Calculated properties

* monoclinic Sc₄BBrCl₄(010) in C2/m, #12, slab thickness = 3.6 Å: DFT (PBEsol) conduction band minimum below the vacuum level 2.84 eV
* Sc2Zr3C4 in C2/m: DFT (PBEsol) electronic DOS in a window of about ±0.2 eV centered on the Fermi energy 0.443 states/eV per atom, polycrystalline shear modulus in the Voigt-Reuss-Hill approximation 116.2 GPa, Young's modulus (Voigt–Reuss–Hill average) 280.7 GPa, Voigt-Reuss-Hill Poisson ratio ν_VRH 0.208, speed of sound (longitudinal, polycrystalline) 7.670 km s⁻¹, S-wave velocity of the polycrystalline material 4.656 km s⁻¹